wurtzite gallium nitride, defect pair of an Al-on-Ga substitution and a Fe-on-Ga substitution (Al_Ga–Fe_Ga), charge 0, spin 5/2, about C1 symmetry, nucleus: Ga with 4 N at 1.94 to 1.95 Å, 3.2 Å from the atom with the most spin, mean of 2 alike | HSE06 (remark: the isotropic part lacks core polarization) | principal ⁶⁹Ga hyperfine value (smallest in size) 5.08 MHz | principal ⁶⁹Ga hyperfine value (middle in size) 5.87 MHz | principal ⁶⁹Ga hyperfine value (largest in size) 8.30 MHz